1. NiRb₃O₂ (P4₂/mnm, No. 136), +1.5% uniaxial strain along [110]: DFT-r2SCAN density of states within about 0.4 eV of the Fermi level 0.466 states/eV per atom, spin polarisation near the Fermi level -99.93 %, largest spin moment on one atom 0.794 μB, energy relative to the unstrained cell 35.03 meV/atom, uniaxial stress, positive in tension 0.944 GPa
2. V4AlB5 (Amm2): DFT-r2SCAN computed band gap 0.00 eV
3. Ir5Ni2Si2Ge2 (P3m1): DFT-r2SCAN density of states within about 0.4 eV of the Fermi level 0.690 states/eV per atom
4. In₄Al₈Fe₉ (P1, No. 1), +2.25% biaxial strain in the (100) plane: DFT-r2SCAN (remark: doubtful) energy relative to the unstrained cell 9.011 meV/atom, mean in-plane stress, positive in tension 3.961 GPa
5. Cr4AgZnO8 (F-43m): r2SCAN+rVV10 density of states within about 0.4 eV of the Fermi level 0.313 states/eV per atom, spin polarisation near the Fermi level 99.62 %
6. Au2CuSb4 (R-3m): DFT-HSE06 computed band gap 0.00 eV
7. Cs₃TeO₄F (I4/mcm, No. 140): DFT-r2SCAN (remark: doubtful) hole mass (harmonic mean over directions) 2.437 m_e
8. Pt₂LaSrP₂ (P-3m1, No. 164): PET-OMat-S (machine-learned potential) shear modulus (Hill average) 35.50 GPa, Young's modulus (Hill average) 94.41 GPa, elastic constant C11 171.0 GPa, elastic constant C12 101.1 GPa, elastic constant C13 53.03 GPa, elastic constant C33 114.1 GPa
9. NbAlPb₂O₆ (Fm-3m, No. 225): optB88-vdW Poisson's ratio (Hill average) 0.276, longitudinal speed of sound in a polycrystal 5.895 km/s, transverse speed of sound in a polycrystal 3.279 km/s, elastic Debye temperature 469.6 K
10. W₂Ca₆N₆O (R-3, No. 148): mTASK electron effective mass 1.45 m_e
11. Sn₂Fe₃ (R-3m, No. 166), +2% uniaxial strain along [0001]: PBEsol+DMFT largest lasting moment of a d shell in the paramagnet 1.538 μB, largest instantaneous moment of a d shell 2.193 μB, mass enhancement of the quasiparticles 3.803
12. molybdenum(VI) tetrachloride oxide (MoOCl₄) (I4, No. 79): r2SCAN+rVV10 elastic constant C33 48.43 GPa, elastic constant C44 11.54 GPa, Poisson's ratio (Hill average) 0.221
13. Sn₂V (P6₂22, No. 180): BEEF-vdW formation energy 0.19 eV/atom
14. IrCr₅ (P4/mmm, No. 123), -2% biaxial strain in the (100) plane: DFT-r2SCAN (remark: doubtful) lattice constant c 8.872 Å, density 9.710 g/cm³, mean distance to the nearest neighbour 2.534 Å, shortest distance from Ir to its first shell of neighbours 2.623 Å, longest distance from Ir to its first shell of neighbours 3.003 Å, strain normal to the (100) plane 1.395 %
15. Pt5Cu2Al7 (Cmmm), -0.8% biaxial strain in the (001) plane: DFT-PBEsol volume 13.8 Å³/atom
16. Ge2Bi2Te5 (Cm), +0.8% biaxial strain in the (100) plane: DFT-HSE06 lattice constant a 13.77 Å, lattice constant b 6.182 Å, lattice constant c 9.771 Å, density 6.634 g/cm³, mean distance to the nearest neighbour 2.839 Å, shortest distance from Bi to its first shell of neighbours 2.918 Å [measured: unstrained Ge2Bi2Te5 (trigonal, P-3m1): density 7.28 g/cm³ (87 K, calculated from lattice parameters)]
17. AlIn₃N₂Sb₂ (Pmm2, No. 25): DFT-PBEsol formation energy 0.05 eV/atom
18. Sr₄As₂ClBr (P-1, No. 2), at 1.5 GPa: DFT-HSE06 longest distance from Br to its first shell of neighbours 3.306 Å, change in volume -4.013 %
19. AlRu₅Ta₄ (P4/mmm, No. 123): PET-OMat-S (machine-learned potential) elastic constant C44 75.55 GPa, Poisson's ratio (Hill average) 0.357, longitudinal speed of sound in a polycrystal 4.966 km/s, transverse speed of sound in a polycrystal 2.341 km/s, elastic Debye temperature 314.6 K
20. GaCuU (P-62m, No. 189): DFT-r2SCAN (remark: doubtful) bulk modulus 88 GPa
21. AlBSb₂ (R3m, No. 160): optB86b-vdW density of states within about 0.2 eV of the Fermi level 0.065 states/eV per atom
22. CuBa₂P₂ (Cmc2₁, No. 36): DFT-PBEsol volume 28.3 Å³/atom
23. IrCo₃TaNb (R3m, No. 160): DFT-r2SCAN (remark: doubtful) shear modulus (Hill average) 103.8 GPa, Young's modulus (Hill average) 270.7 GPa, elastic constant C11 401.5 GPa, elastic constant C12 179.9 GPa, elastic constant C13 162.2 GPa, elastic constant C33 289.2 GPa
24. Ni₃Pt₄Mo (I4/mmm, No. 139): DFT-r2SCAN volume 13.6 Å³/atom
25. C8H4N2S2 (P21/c), at 2 GPa: SG4 (remark: doubtful) electron effective mass 4.29 m_e
26. RhCs₂Br₅ (P4/mmm, No. 123): PBEsol+DMFT largest lasting moment of a d shell in the paramagnet 0.329 μB, largest instantaneous moment of a d shell 1.193 μB, mass enhancement of the quasiparticles 1.330
27. wurtzite cadmium selenide, +2.4% uniaxial strain along [1-100], other dimensions held: DFT (LDA) computed band gap 0.24 eV [measured: unstrained CdSe (hexagonal, P63mc): band gap 1.7 eV]
28. TiPbSe₃ (Pm-3m, No. 221): TPSS density of states within about 0.2 eV of the Fermi level 0.468 states/eV per atom
29. AlGa₇P₂Sb₆ (R3m, No. 160): DFT-PBEsol computed band gap 0.00 eV
30. C₂H₆Cd (P2₁/c, No. 14), at 4 GPa: HSE06+D3(BJ) lowest optical phonon at the zone centre (negative if imaginary) 39.20 cm⁻¹
31. Sn₆AuAg₂Ni₃Pd₃ (R3, No. 146): DFT-r2SCAN volume 18.1 Å³/atom
32. InGaCuPt (F-43m, No. 216): WC density of states within about 0.2 eV of the Fermi level 0.262 states/eV per atom, mean Fermi velocity 10.09 10⁵ m/s